Computed values

Formula & Symmetry & Method & E_vac − EF [eV] \\
\hline
(31-2) C4 Hf2 Ti3 surface & C2/m & r2SCAN & 3.62 \\